- Pt1 Se1 Te1 (space group P-3m1), neutral platinum monovacancy (V<sub>Pt</sub>) (next to 3 Se and 3 Te), vs. pure elements, 36 atoms/cell: PET-OMat-S (machine-learned potential) (remark: doubtful: it includes the strain energy of another functional's geometry) formation enthalpy 2.30 eV
- Si1 Te2 (space group C2/c), neutral interstitial lithium (Li<sub>i</sub>), Te-rich case, periodic cell with 36 atoms: rVV10 (remark: doubtful) formation enthalpy -1.38 eV
- SnGe4S2Te3 (space group Cm), neutral Te vacancy (site 3 of 3), 30-atom cell, from the pure elements: hybrid DFT (HSE06) (remark: doubtful: it includes the strain energy of another functional's geometry) formation enthalpy 1.92 eV
- Cl6 K1 Na1 Sn2 (space group R3), neutral potassium-on-tin antisite defect (K<sub>Sn</sub>) (6-fold site), vs. pure elements, 30 atoms/cell: DFT (r2SCAN) (remark: doubtful: it includes the strain energy of another functional's geometry) formation enthalpy -1.85 eV
- As2 B1 Ga3 N2 (space group Cm), neutral gallium monovacancy (V<sub>Ga</sub>) (site 2 of 3), vs. pure elements, 32 atoms/cell: PET-OMat-S (machine-learned potential) formation enthalpy 2.27 eV
- Cd2 In1 Na1 S4 (space group I-42m), neutral sodium-on-indium antisite defect (Na<sub>In</sub>), vs. pure elements, 32 atoms/cell: DFT (LDA) (remark: doubtful: it includes the strain energy of another functional's geometry) formation enthalpy 2.72 eV
- CaSnBr4 (space group C2/m), neutral Ca interstitial, 36-atom cell, from the pure elements: DFT (LDA) formation enthalpy -1.54 eV
- Al5 Ir1 Rh4 (space group P4/mmm), neutral rhodium monovacancy (V<sub>Rh</sub>) (site 1 of 2), vs. pure elements, 40 atoms/cell: SevenNet-0 (machine-learned potential) formation enthalpy 1.98 eV
- ScAlN2 (space group Pmc21), neutral Al interstitial, 32-atom cell, from the pure elements: DFT (r2SCAN) (remark: doubtful: it includes the strain energy of another functional's geometry) formation enthalpy 4.93 eV
- La2PtZn3Ga4 (space group P-4m2), neutral Ga interstitial, 30-atom cell, from the pure elements: r2SCAN+D3(BJ)-ATM formation enthalpy 1.47 eV
- Ba3 Cr2 O9 Zr1 (space group P-3m1), neutral interstitial hydrogen (H<sub>i</sub>), vs. pure elements, 30 atoms/cell: DFT (r2SCAN) (remark: doubtful: the cell's symmetry or starting geometry may have kept it from a lower structure) formation enthalpy 2.70 eV
- Hf5MnSb2 (space group C2/c), neutral Mn vacancy, 32-atom cell, from the pure elements: DFT (r2SCAN) (remark: doubtful) formation enthalpy 3.02 eV
- Mg1 O5 Ti1 Zr1 (space group Cm), neutral oxygen monovacancy (V<sub>O</sub>) (site 5 of 10), vs. pure elements, 48 atoms/cell: r2SCAN+D3(BJ) (remark: doubtful: it includes the strain energy of another functional's geometry) formation enthalpy 5.94 eV
- Pt2 Se10 Sn2 Ti1, neutral selenium monovacancy (V<sub>Se</sub>) (next to 1 Sn and 2 Ti) in a sheet, vs. pure elements, 30 atoms/cell: DFT (r2SCAN) formation enthalpy 1.81 eV
- Ge1 Se3 Sn1 (space group P2<sub>1</sub>/c), neutral tin self-interstitial (Sn<sub>i</sub>), vs. pure elements, 40 atoms/cell: SevenNet-0 (machine-learned potential) (remark: doubtful: it includes the strain energy of another functional's geometry) formation enthalpy 0.57 eV
- Al2 B1 In1 N4 (space group P-42m), neutral aluminum monovacancy (V<sub>Al</sub>), vs. pure elements, 64 atoms/cell: DFT (LDA) (remark: doubtful: it includes the strain energy of another functional's geometry) formation enthalpy 7.70 eV